Computed values

We ran r2SCAN+rVV10 on tetragonal Bi₂SrO₄ (I4/mmm, No. 139) and found that its compression modulus is 51 GPa.

When monoclinic Ba₃O₈ (P2₁/m, No. 11) is calculated with r²SCAN, the compression modulus is 36 GPa.

We ran r²SCAN on the monoclinic TcDyNa₂O₆(011) surface (P2₁/c, No. 14) (remark: 4f levels left out) and found that its ionization potential (IP) is 4.96 eV.

We ran r²SCAN on rhombohedral GdGe₂₆Si₂₆N (R3m, No. 160) (remark: the magnetic order is undecided) and found that its net magnetization is 0.13 μ_B/atom.

When the orthorhombic TaCu₃Te₄(111) surface (Fmm2, No. 42) is calculated with r2SCAN+rVV10 (remark: may be polar), the E_surf is 0.58 J/m².

When tetragonal ZrCu₄Te₄ (I-42m, No. 121) is calculated with HSE06 with spin-orbit coupling where it matters, at 300 K, the HSE06 hole DOS mass is 0.99 mₑ.

When the orthorhombic MgSiN₂(010) surface is calculated with r²SCAN (remark: on (010), C next to Mg, H to N), the CH₄ dissociated-state energy with the fragments next to each other (r2SCAN meta-GGA) is 0.31 eV.

We ran r²SCAN on orthorhombic Sr₃NaSiS₃ (Pban, No. 50) and found that its formation energy per atom is -1.84 eV atom⁻¹.

We ran HSE06 on Hf2N2Te (P21/m) and found that its theoretical minimum vertical gap between the valence and conduction bands is 2.25 eV and its theoretical E_gap with SO coupling is 1.55 eV.

When a neutral S vacancy in rhombohedral Li₁₂Ge₂S₅ (R-3m, No. 166) is calculated with r²SCAN, the net magnetic moment of the vacancy supercell relative to the pristine supercell is 0.00 μB.

We ran HSE06 on apatite-type Sr₅As₃O₁₂F and found that its theoretical bandgap is 6.10 eV.

When monoclinic BeB₂O₄ (Cc, No. 9) is calculated with HSE06, the theoretical bandgap is 9.83 eV.

We ran HSE06 on triclinic TcMo₂PaIn₁₇O₃₆ (P1, No. 1) and found that its theoretical bandgap is 2.11 eV.

We ran r2SCAN+rVV10 on Ti3Pt4Sb4 (I-42m) and found that its theoretical density is 10.09 g cm⁻³, its energy above the convex hull of competing phases is -113 meV per atom and its cohesive energy (E_coh) is 5.43 eV atom⁻¹.

We ran PBEsol on the cubic Nb₄Ge₃(100) surface (I-43d, No. 220) and found that its E_surf is 1.92 J/m².

We ran r²SCAN on orthorhombic GaInCaO₄ (Pnma, No. 62) and found that its theoretical density is 5.18 g cm⁻³ and its cohesive energy (E_coh) is 5.01 eV atom⁻¹.

When tetragonal AlScCa (I4/mmm, No. 139) is calculated with r²SCAN, the theoretical density is 2.24 g cm⁻³, the energy above the convex hull of competing phases is 156 meV per atom, the cohesive energy (E_coh) is 3.40 eV atom⁻¹ and the density of states at the Fermi energy is 0.49 per eV per atom.

We ran evGW0 from r2SCAN on monoclinic AlSeBr₇ (Pc, No. 7) and found that its lowest direct quasiparticle bandgap at the evGW₀ level is 4.46 eV.

We ran r2SCAN+rVV10 on monoclinic ReCuNaCl₆ (P2₁, No. 4) and found that its formation energy per atom is -1.13 eV atom⁻¹.

When RbNaLu2O4 (P-6m2) is calculated with r²SCAN, the cell volume per atom is 14.7 Å3/atom.

When orthorhombic PtVB₃ (Cmcm, No. 63) is calculated with PBEsol, the compression modulus is 298 GPa.

When trigonal LiAs₄S₆I (P-31m, No. 162) is calculated with HSE06+D3, the theoretical bandgap is 2.38 eV.

When monoclinic ordered Sn₀.₂₅Ge₀.₅Si₀.₂₅ (Pc, No. 7) is calculated with r²SCAN, the theoretical density is 4.92 g cm⁻³ and the cohesive energy (E_coh) is 3.88 eV atom⁻¹.

We ran r²SCAN on a neutral Se vacancy in monoclinic AlSr₃NaSb₂Se₂ (P2/m, No. 10) (in the selenium-rich limit) and found that its formation energy E_f is 5.11 eV.